Computed values

Formula  Symmetry  Case  Method  Remark  Result
hexagonal GaN  -  F–F defect pair (F_N–F_N), net charge +2 e  r2SCAN  -  net atomic charge from Bader analysis for one Ga atom 1.7 Å from the center of the defect 1.16 e; q_Bader(Ga) averaged over 2 atoms 2.5 Å from the defect center 1.63 e; q_Bader(Ga) averaged over 2 atoms 2.7 Å from the defect center 1.65 e; q_Bader(N) averaged over 2 atoms 2.7 Å from the defect center -1.58 e; net atomic charge from Bader analysis for one Ga atom 3.2 Å from the center of the defect 1.64 e; net atomic charge from Bader analysis for one N atom 3.3 Å from the center of the defect -1.60 e
perovskite SrHfO3  -  (111) film at -2% biaxial strain, space group P21/c, pseudocubic axes a ≤ b ≤ c  PBEsol  the same calculation in PBEsol on the r2SCAN+rVV10 structure missed its lab check  ε_∞ along a 4.43; ε^∞_bb 4.46; optical permittivity ε_∞ along c 4.46
Cu₂O(100) with a bridging OH density of 5.6 nm⁻², as a model of the native oxide on Cu  -  reaction [C2H5O]* + HfCl4 → Cl* + [C2H5O]HfCl3 at a full inhibitor layer of ethanol (bound by EtOH + OH* → C2H5O* + H2O; 5.6 per nm²), less one molecule per cell,, 1.43 nm² slab cell, gas phase at 10 Pa  transition-state theory on r²SCAN+rVV10  not checked against measurements; from a constrained structure, not a true saddle; with estimated vibrations  Arrhenius activation energy referenced to the adsorbed state at 250 °C 0.79 eV; log10 of the prefactor of the reaction from the adsorbed state in s⁻¹ at 250 °C 13.1; log10(k/s⁻¹) from the adsorbed state at 250 °C 5.5; base-10 logarithm of the reactive sticking coefficient, 250 °C -2.2
α-cristobalite SiO₂ (101) with silanol number α_OH = 4.9 nm⁻² (single silanols)  -  C atom (in C7H11Ru; bonded to 3 H and C; one of 2 alike) of the adsorbed product of the step O-H* + Ru(EtCp)(dmpd) → O-Ru(dmpd)* + EtCpH (dmpd = 2,4-dimethylpentadienyl), areal coverage of 0.61 per square nanometer  r²SCAN+rVV10  the product may have lower forms  bonded C–H distance 1.09 Å; carbon–carbon bond length 1.50 Å; height along the surface normal, measured from the adsorbate-free slab's topmost heavy atom 2.5 Å
3C-SiC  F-43m  Ti on C's site  r2SCAN  the spin is unsure; a lower state may be missing  unpaired electron number in the q = +1 state 1; unpaired electron number in the q = 0 state 0.0; Ti local moment for q = +1 (PAW sphere) 0.34 Bohr magnetons
elementary step NH₃(ads) + O(ads) → NH₂(ads) + OH(ads) on CsCl-type RuSi(110) with Ru/Si termination  -  -  r²SCAN+rVV10//rev-vdW-DF2  not checked against measurements  reaction energy for separately adsorbed reactants and products 0.68 eV
pair of neutral Xe and Tl atoms in vacuum  -  state: lowest found, energy reference: free atoms  scalar-relativistic r²SCAN  not checked against measurements; lacks spin-orbit coupling, which matters here  E_int at R = 3.25 Å 0.032 eV; E_int at R = 3.5 Å -0.037 eV
wurtzite AlN with Sc on 33.3% of the cation sites, with the dopants filling whole columns along c  -  stress-free, Al32Sc16N48 cell, uniform polarization reversal through the layered hexagonal structure  r²SCAN+rVV10  not checked against measurements  switching barrier E_b 108.5 meV per formula unit; reaction energy of polarization switching, E_final − E_initial, without dopant rearrangement 0.0 meV per formula unit
single H atom on freestanding pristine 1L h-BN  -  at the landing position  RPBE-D3(0) on r²SCAN+rVV10 geometries  -  total magnetic moment μ_tot (spin contribution) 1 Bohr magnetons
a-InGaZnO₄ at a low density of 5.24 g/cm³  -  Ga atom (neighbours O at 1.84, 1.88 and 1.88 Å; H at 1.63 Å; nearest metal In at 3.01 Å; 1.62 Å from the defect) at an O vacancy holding two H (charge +2; as one H on metal and a hydroxyl; the missing O was bonded to 1 In, 1 Ga and 1 Zn; nearest metals Ga at 1.6 Å, Zn at 2.0 Å, Zn at 3.0 Å, In at 3.0 Å and In at 3.6 Å)  HSE06 on r²SCAN geometries  such values missed their lab check; a learned potential made the glass  ⁷¹Ga C_Q 9.8 MHz; EFG asymmetry parameter η 0.85
reaction Al(N(CH3)2)3* + TiCpCl3* → Al(N(CH3)2)3Cl* + TiCpCl2* on Al-terminated γ-TiAl(110)  -  -  r²SCAN+rVV10//rev-vdW-DF2  the same calculation in rev-vdW-DF2 missed its lab check; the energy of spin polarization is rev-vdW-DF2's; close to its periodic image, so may depend on the cell's size; may be too high, as its change with spin is borrowed; the slab's lower magnetic state isn't used  ΔE‡ from the separately adsorbed reactants 0.55 eV
HCl attack on a Ga(OH)₂(H₂O)-SbH₂ cluster representing GaSb with Ga–Sb bond rupture in aqueous medium  -  3 more waters included explicitly, 1 mol dm⁻³ etchant with its components already associated, metal first takes up the new ligand  ωB97M-V/C-PCM//B3LYP-D4  this method missed its lab check; includes the metal's uptake of water; the metal may hold too few waters  relative Gibbs energy of the pre-reactive complex (25 °C, separated reactants as zero) -34.9 kJ mol⁻¹; activation free energy from the separated reactants to the first transition state (Ga–Cl bond formation) at 25 °C -32.3 kJ mol⁻¹; ΔG(INT1) at 25 °C relative to separated reactants (scissile bond intact, incoming non-water ligand coordinated to the metal) -65.5 kJ mol⁻¹; Gibbs free energy of TS2 (2 H transfers) relative to the separated reactants at 25 °C 48.4 kJ mol⁻¹; G(INT2) − G(separated reactants) at 25 °C (bond intact, new non-aqua ligand on the metal) 28.5 kJ mol⁻¹; Gibbs energy of the third transition state relative to the separated reactants (Ga-O forms and Ga-Sb breaks, 25 °C) 27.7 kJ/mol
amorphous In-Ga-Zn oxide (In:Ga:Zn = 2:2:1)  -  14 Zn atoms, defect-free, quenched sample 2  r2SCAN  such values missed their lab check; a learned potential made the glass  ⁶⁷Zn C_Q magnitude averaged over all sites 19.4 MHz; ⟨abs(C_Q)⟩ of ⁶⁷Zn over the 11 sites with 4 Zn–O bonds each 21.3 MHz; ⟨abs(C_Q)⟩ of ⁶⁷Zn over the 3 sites with 5 Zn–O bonds each 12.7 MHz
monoclinic HfO₂  P2₁/c  Se at the O position (Se_O), O site surrounded by 4 Hf atoms averaging 2.20 Å away, m_tot(q = +6) = 0 μB, m_tot(q = +5) = 1 μB, q = +6 not in its ground-state configuration  HISS  it has rearranged away from the named sites; one charge is never the lowest (negative U); an unsure charge correction; such values missed their lab check  structural relaxation energy of the q = +6 state from the atomic positions of the q = +5 state 2.27 eV; structural relaxation energy of the q = +5 state from the atomic positions of the q = +6 state 3.41 eV
S at the Σ11 (113)[11̄0] STGB in fcc Cu  -  substitutional at Cu site, 1.18 solute atoms/nm²  r²SCAN + Landauer transport  this method missed its lab check on pure metals' clean boundaries; may not be converged  segregation-induced change in GB specific resistance 0.179 fΩ m²; RA product 0.244 fΩ m²; mean electron reflectivity 21.7 %; area-normalized Landauer conductance 0.8890 ×10¹⁵ S/m²
the reaction TaF2* + H* → TaF* + HF* on Al-terminated Al3Ta(110)  -  -  harmonic transition-state theory on optB88-vdW//rev-vdW-DF2  the same calculation in rev-vdW-DF2 missed its lab check on barriers; the saddle is only one stage's, and another may be higher; DFT didn't follow the whole path  log₁₀(k_1/s⁻¹), forward step, per site with θ = 1 for each adsorbed reactant, T = 200 °C -6.7; log₁₀(k_1/s⁻¹), forward step, per site with θ = 1 for each adsorbed reactant, T = 300 °C -3.2; log₁₀(k_1/s⁻¹), forward step, per site with θ = 1 for each adsorbed reactant, T = 400 °C -0.8; log₁₀(k_−1/s⁻¹), reverse step, per site with θ = 1 for each reacting adsorbate, T = 300 °C 10.2
clean Ru(0001) surface  -  reaction Hf(OtBu)4 → Hf(OtBu)3* + OtBu* (Hf(OtBu)4 = tetrakis(tert-butoxo)hafnium) at a full inhibitor layer of butanethiol (bound by BuSH → C4H9S* + ½ H2; 5.7 per nm²), less one molecule per cell,, 1.57 nm² of surface per supercell  r²SCAN+rVV10  not checked against measurements; from a constrained structure, not a true saddle; the inhibitors move aside, over an unknown barrier  apparent barrier (transition state vs. separated reactants) 6.03 eV; activation barrier relative to the adsorbed state 6.86 eV; change in transition-state energy due to the inhibitor (inhibited − uninhibited, most favorable site on each) 8.47 eV
hydroxylated β-Ga2O3(010), with 5.8 terminal OH and 5.8 bridging OH per nm²  -  Ga atom (in GaHO; bonded to O, and to 4 O of the surface) of the adsorbed product of the step (O)2GaEt* + H2O → (O)2Ga(OH)* + C2H6 (earlier: GaEt3 binds at O-H and loses Et as C2H6, then the grafted group loses Et as C2H6 to another O-H), coverage 0.73 per nm²  HSE06 ΔSCF on r²SCAN+rVV10 geometries  not checked against measurements; the product may have lower forms  core-level Ga 2p3/2 binding-energy shift (relative to Ga bonded to 3 C in gaseous GaEt3) -0.16 eV
pair of neutral N and Co atoms in vacuum  -  lowest-energy electronic state found  scalar-relativistic r²SCAN  -  E_HOMO at R = 0.125 Å -6.27 eV; E_HOMO at R = 0.15 Å -6.36 eV; E_HOMO at R = 0.2 Å -5.78 eV; E_HOMO at R = 0.25 Å -5.68 eV; E_HOMO at R = 0.3 Å -5.84 eV; E_HOMO at R = 0.35 Å -6.00 eV
reaction cyclo[C(CH2CH3)(Si)CHCHCHCH]* → (EtCp)* + Si* on Ni/Si-terminated NiSi(010) (axes b < a < c)  -  -  RPBE//rev-vdW-DF2  not checked against measurements  reaction energy for separately adsorbed reactants and products -0.47 eV
decomposition of adsorbed Mo(NH₃)F₃ to adsorbed MoF₃ and NH₃ over the Mo/N-terminated (001) surface of β-Mo₂N  -  -  rev-vdW-DF2  this method missed its lab check  E_TS − E_IS, with the adsorbed reactant as initial state 0.93 eV
the aqueous conversion of [Fe(H2NSO3)(H2O)5]²⁺ (octahedral, sextet, ligand bound by 1 sulfuryl O) to [Fe(H3NSO3)(OH)(H2O)4]²⁺ (octahedral, sextet, ligand bound by 1 sulfuryl O, protonated at amide N)  -  balanced by liquid water; ligand, in any protonation state: sulfamate  LC-ωPBE-D3(BJ)/SMD//B3LYP-D4 with no outer waters  not checked against measurements  ΔG° at 25 °C 8.1 kJ mol⁻¹
hydroxylated monoclinic ZrO2(-111), with 4.5 bridging OH per nm²  -  O atom (bonded to H and C, and to Zr of the surface; donating an H bond to O) of intact adsorbed HCOOH, coverage 0.75 per nm²  r²SCAN+rVV10  at best metastable, as a reacted form is lower; a bond of the surface opens  bonded O–H distance 0.98 Å; bonded O–C distance 1.42 Å; O(adsorbate)-Zr(surface) bond distance 2.75 Å; H···acceptor distance of the hydrogen bond donated to O 1.80 Å; height along the surface normal, measured from the adsorbate-free slab's topmost heavy atom 0.8 Å
an isolated pair of neutral Na and I atoms  -  lowest electronic state found, relative to the separate atoms  scalar-relativistic MP2  not checked against measurements  E_int at R = 0.2 Å 10340.3 eV; E_int at R = 0.25 Å 6376.6 eV; E_int at R = 0.3 Å 4239.1 eV; E_int at R = 0.35 Å 2960.7 eV; E_int at R = 0.4 Å 2105.9 eV; E_int at R = 0.5 Å 1125.0 eV
amorphous ternary oxide containing gallium and zinc in a mole ratio of 1 to 5  -  Ga atom (bonded to 4 O; 2.95 Å from the defect) at an O vacancy holding two H (charge 0; as two H on metals; the missing O was bonded to 2 Ga and 1 Zn; nearest metals Ga at 1.7 Å, Zn at 1.9 Å, Ga at 2.9 Å, Zn at 3.4 Å and Zn at 3.6 Å)  HSE06 on r²SCAN geometries  such values missed their lab check; a learned potential made the glass; includes a lasting rearrangement of the glass; the sign means little, as η is near 1  ⁷¹Ga C_Q 15.6 MHz
β-Si3N4(0001) with 6.0 OH and 6.0 NH per nm², carrying the product of O-H* + Ru(EtCp)2 → O-Ru(EtCp)* + EtCpH  -  reaction Ru(EtCp)* + H2 → RuH(EtCp)* + H* (with that H on an atom that held the fragment), 1.50 nm² slab cell, gas phase at 10 Pa  transition-state theory on optB88-vdW//r²SCAN+rVV10  not checked against measurements; includes a rearrangement of the surface; the product can fall back, so it assumes a further step that takes 1 s; the slab has a lower form  log10 of the site-normalised net rate (s⁻¹) at 150 °C, parallel reactions not considered -12.8; log10 of the site-normalised net rate (s⁻¹) at 250 °C, parallel reactions not considered -12.4; log10 of the site-normalised net rate (s⁻¹) at 350 °C, parallel reactions not considered -12.2; log10 of the site-normalised net rate (s⁻¹) at 450 °C, parallel reactions not considered -12.1
Al3Sc  Pm-3m  free-standing 0.61 nm diameter [111] nanowire, 12 atoms per repeat, as Al9Sc3  r2SCAN  magnetic here, unlike the bulk, perhaps spuriously  average change in bond distances from the unrelaxed bulk cut to the optimized geometry -1.3 %; greatest width of the nanowire between atomic centres 4.5 Å
one Nb atom on free-standing pristine monolayer 1H-WSe2  -  -  rev-vdW-DF2 on r²SCAN+rVV10 geometries  not checked against measurements; a trap on the path costs more to leave; assumes that the spin changes freely  permeation barrier across the sheet, referenced to the landing site 0.52 eV
loss of SiH₃O from AlH₂(OSiH₃) to give AlH₂ in the gas phase  -  -  PBE0-D3(BJ)//ωB97X-D3(BJ)  not checked against measurements  BDE(0 K) 5.54 eV
MoO₂Cl₂ on the (111) face of fluorinated bixbyite Y₂O₃ with 3.1 bridging F/nm²  -  coverage 0.52 per nm², reacted: split into MoO2Cl (on O and Y) and Cl (on Y), 1 Mo-Cl bond opened  rev-vdW-DF2//r²SCAN+rVV10  not checked against measurements; other products may be lower  reactive chemisorption energy, gas-phase reference (negative = exothermic) -2.54 eV
CH₃F/RhSi(011) (MnP-type, Si-terminated, axes b < a < c)  -  -  optB88-vdW//rev-vdW-DF2  the same calculation in rev-vdW-DF2 missed its lab check  binding energy to the surface (negative if bound) -0.34 eV; formation energy w.r.t. CH₄(g) + HF(g) + H₂(g) 0.73 eV
gas-phase reaction AlFI2 → AlFI + I  -  -  ωB97M(2)//PBE0-D3(BJ)  not checked against measurements  enthalpy change for the reaction at 298 K 329.1 kJ mol⁻¹